DFT results

clean TiN(100) surface, tetrakis(dimethylamido)hafnium adsorbed on a full inhibitor layer of bis(dimethylamino)dimethylsilane (bound by SiMe2(NMe2)2 → SiC4H12N* + C2H6N*; 1.1 per nm²), 1.78 nm² periodic slab model by transition-state theory on optB88-vdW//r2SCAN+rVV10 (remark: not checked against measurements; with estimated vibrations) => kB T² d ln k_des/dT for molecular desorption at 250 °C 0.88 eV, log10(k_des/s⁻¹) for molecular desorption at 150 °C 8.6, log10(k_des/s⁻¹) for molecular desorption at 250 °C 10.6, log10(k_des/s⁻¹) for molecular desorption at 350 °C 11.9
bare (110) face of molybdenum, MoCl5 adsorbed on a full inhibitor layer of pinacolborane (bound by HBpin → BC6H12O2* + ½ H2; 2.6 per nm²), 1.54 nm² periodic slab model by transition-state theory on r2SCAN+rVV10 (remark: not checked against measurements; each molecule is taken to wait as the bound ion; the adsorbed precursor is ionized, so this holds only at about one per cell; with estimated vibrations) => kB T² d ln k_des/dT for molecular desorption at 400 °C 2.08 eV, log10 of the pre-exponential factor for molecular desorption in s⁻¹ at 400 °C 16.8, log10(k_des/s⁻¹) for molecular desorption at 250 °C -3.3, log10(k_des/s⁻¹) for molecular desorption at 400 °C 1.2, log10(k_des/s⁻¹) for molecular desorption at 550 °C 4.1
OH-terminated amorphous SiO₂ (4.1 OH nm⁻²), MoCl5 adsorbed on a full inhibitor layer of 1,3-dimethylimidazol-2-ylidene (bound by IMe + H* → C5H9N2*; 0.7 per nm²), 1.45 nm² periodic slab model by transition-state theory on optB88-vdW//r2SCAN+rVV10 (remark: not checked against measurements; one patch of a glass that a learned potential made; the slab has a lower form; with estimated vibrations) => kB T² d ln k_des/dT for molecular desorption at 400 °C 2.13 eV, log10(k_des/s⁻¹) for molecular desorption at 250 °C -2.9, log10(k_des/s⁻¹) for molecular desorption at 400 °C 1.7, log10(k_des/s⁻¹) for molecular desorption at 550 °C 4.6
a-Si₃N₄ with 4.3 NH₂/nm² and 4.3 NH/nm², (diethylamino)trimethylsilane adsorbed, 1.16 nm² periodic slab model by transition-state theory on ωB97M-V//r2SCAN+rVV10 (remark: not checked against measurements; one patch of a glass that a learned potential made; the slab has a lower form) => kB T² d ln k_des/dT for molecular desorption at 250 °C 0.80 eV, log10(k_des/s⁻¹) for molecular desorption at 150 °C 8.5, log10(k_des/s⁻¹) for molecular desorption at 250 °C 10.4, log10(k_des/s⁻¹) for molecular desorption at 350 °C 11.6, log10(k_des/s⁻¹) for molecular desorption at 450 °C 12.4
bare (110) face of tungsten, HfCl4 adsorbed on a full inhibitor layer of acetic acid (bound by AcOH → C2H3O2* + ½ H2; 7.4 per nm²), 1.48 nm² periodic slab model by transition-state theory on optB88-vdW//r2SCAN+rVV10 (remark: not checked against measurements; with estimated vibrations) => kB T² d ln k_des/dT for molecular desorption at 250 °C 0.94 eV, log10(k_des/s⁻¹) for molecular desorption at 150 °C 7.1, log10(k_des/s⁻¹) for molecular desorption at 250 °C 9.3, log10(k_des/s⁻¹) for molecular desorption at 350 °C 10.7
hydroxylated m-ZrO₂(1̄11) surface (4.5 bridging OH/nm²), MoCl5 adsorbed, 1.33 nm² periodic slab model by transition-state theory on optB88-vdW//r2SCAN+rVV10 (remark: not checked against measurements; includes a rearrangement of the surface) => kB T² d ln k_des/dT for molecular desorption at 250 °C 2.89 eV, log10(k_des/s⁻¹) for molecular desorption at 150 °C -16.6, log10(k_des/s⁻¹) for molecular desorption at 250 °C -10.0, log10(k_des/s⁻¹) for molecular desorption at 350 °C -5.6, log10(k_des/s⁻¹) for molecular desorption at 450 °C -2.4
bare (0001) face of ruthenium, MoOF4 adsorbed, 1.01 nm² periodic slab model by transition-state theory on r2SCAN+rVV10 (remark: the adsorbed molecule has a nearly broken bond) => kB T² d ln k_des/dT for molecular desorption at 250 °C 2.39 eV, log10 of the pre-exponential factor for molecular desorption in s⁻¹ at 250 °C 17.6, log10(k_des/s⁻¹) for molecular desorption at 150 °C -10.9, log10(k_des/s⁻¹) for molecular desorption at 250 °C -5.4, log10(k_des/s⁻¹) for molecular desorption at 350 °C -1.7, log10(k_des/s⁻¹) for molecular desorption at 450 °C 0.9
Si(100)-(2×1) with H-Si-Si-H surface dimers (one H per dimer atom), HfCl4 adsorbed, 1.18 nm² periodic slab model by transition-state theory on HSE06-D3(BJ)//r2SCAN+rVV10 (remark: not checked against measurements) => kB T² d ln k_des/dT for molecular desorption at 250 °C 0.59 eV, log10(k_des/s⁻¹) for molecular desorption at 150 °C 9.2, log10(k_des/s⁻¹) for molecular desorption at 250 °C 10.6, log10(k_des/s⁻¹) for molecular desorption at 350 °C 11.5, log10(k_des/s⁻¹) for molecular desorption at 450 °C 12.1
OH-terminated amorphous Al₂O₃ (7.2 OH nm⁻²), MoCl5 adsorbed on a full inhibitor layer of isopropanol (bound by iPrOH + OH* → C3H7O* + H2O; 3.6 per nm²), less one molecule per cell,, 1.11 nm² periodic slab model by transition-state theory on r2SCAN+rVV10 (remark: not checked against measurements; one patch of a glass that a learned potential made; the slab has a lower form; with estimated vibrations) => kB T² d ln k_des/dT for molecular desorption at 400 °C 0.89 eV, log10 of the pre-exponential factor for molecular desorption in s⁻¹ at 400 °C 19.2, log10(k_des/s⁻¹) for molecular desorption at 250 °C 10.7, log10(k_des/s⁻¹) for molecular desorption at 400 °C 12.6
bare (111) face of platinum, butanethiol adsorbed, 1.07 nm² periodic slab model by transition-state theory on r2SCAN+rVV10 (remark: its electronic state is in doubt) => kB T² d ln k_des/dT for molecular desorption at 250 °C 1.92 eV, log10 of the pre-exponential factor for molecular desorption in s⁻¹ at 250 °C 18.0, log10(k_des/s⁻¹) for molecular desorption at 150 °C -4.9, log10(k_des/s⁻¹) for molecular desorption at 250 °C -0.5, log10(k_des/s⁻¹) for molecular desorption at 350 °C 2.4, log10(k_des/s⁻¹) for molecular desorption at 450 °C 4.5
amorphous WO3 with 4.1 OH per nm² (a model of tungsten's native oxide), carrying the product of Mo(CO)6 → Mo(CO)5* + CO, H2 adsorbed, 1.46 nm² cell by transition-state theory on rev-vdW-DF2//r2SCAN+rVV10 (remark: not checked against measurements; one patch of a glass that a learned potential made; the precursor's own reaction is doubtful) => kB T² d ln k_des/dT for molecular desorption at 250 °C 0.02 eV, log10(k_des/s⁻¹) for molecular desorption at 150 °C 12.6, log10(k_des/s⁻¹) for molecular desorption at 250 °C 12.6, log10(k_des/s⁻¹) for molecular desorption at 350 °C 12.6, log10(k_des/s⁻¹) for molecular desorption at 450 °C 12.6
OH-terminated amorphous HfO₂ (6.7 OH nm⁻²), tetrakis(dimethylamido)hafnium adsorbed on a full inhibitor layer of ethanethiol (bound by EtSH + OH* → C2H5S* + H2O; 3.3 per nm²), less one molecule per cell,, 1.19 nm² periodic slab model by transition-state theory on rev-vdW-DF2//r2SCAN+rVV10 (remark: not checked against measurements; one patch of a glass that a learned potential made; with estimated vibrations) => kB T² d ln k_des/dT for molecular desorption at 250 °C 0.95 eV, log10(k_des/s⁻¹) for molecular desorption at 150 °C 7.8, log10(k_des/s⁻¹) for molecular desorption at 250 °C 9.9, log10(k_des/s⁻¹) for molecular desorption at 350 °C 11.4
bare Co(0001), butanethiol adsorbed, 0.84 nm² cell by transition-state theory on r2SCAN+rVV10 => kB T² d ln k_des/dT for molecular desorption at 250 °C 1.53 eV, log10 of the pre-exponential factor for molecular desorption in s⁻¹ at 250 °C 18.0, log10(k_des/s⁻¹) for molecular desorption at 150 °C -0.2, log10(k_des/s⁻¹) for molecular desorption at 250 °C 3.3, log10(k_des/s⁻¹) for molecular desorption at 350 °C 5.6, log10(k_des/s⁻¹) for molecular desorption at 450 °C 7.3
bare (111) face of copper, tetrakis(dimethylamido)zirconium adsorbed, 0.88 nm² periodic slab model by transition-state theory on optB88-vdW//r2SCAN+rVV10 (remark: not checked against measurements; crowded by its periodic images) => kB T² d ln k_des/dT for molecular desorption at 250 °C 1.60 eV, log10(k_des/s⁻¹) for molecular desorption at 150 °C 3.4, log10(k_des/s⁻¹) for molecular desorption at 250 °C 7.1, log10(k_des/s⁻¹) for molecular desorption at 350 °C 9.6, log10(k_des/s⁻¹) for molecular desorption at 450 °C 11.3
OH-terminated amorphous TiO₂ (4.1 OH nm⁻²), MoCl5 adsorbed, 1.46 nm² periodic slab model by transition-state theory on optB88-vdW//r2SCAN+rVV10 (remark: not checked against measurements; includes a surface proton's move; one patch of a glass that a learned potential made) => kB T² d ln k_des/dT for molecular desorption at 250 °C 1.28 eV, log10(k_des/s⁻¹) for molecular desorption at 150 °C 3.1, log10(k_des/s⁻¹) for molecular desorption at 250 °C 6.0, log10(k_des/s⁻¹) for molecular desorption at 350 °C 8.0, log10(k_des/s⁻¹) for molecular desorption at 450 °C 9.4
model native oxide of Mo: a-MoO₃, 4.1 OH nm⁻², MoCl5 adsorbed on a full inhibitor layer of aniline (bound by aniline + OH* → C6H6N* + H2O; 2.7 per nm²), less one molecule per cell,, 1.46 nm² periodic slab model by transition-state theory on optB88-vdW//r2SCAN+rVV10 (remark: not checked against measurements; one patch of a glass that a learned potential made; with estimated vibrations) => kB T² d ln k_des/dT for molecular desorption at 400 °C 1.76 eV, log10(k_des/s⁻¹) for molecular desorption at 250 °C 0.4, log10(k_des/s⁻¹) for molecular desorption at 400 °C 4.2, log10(k_des/s⁻¹) for molecular desorption at 550 °C 6.6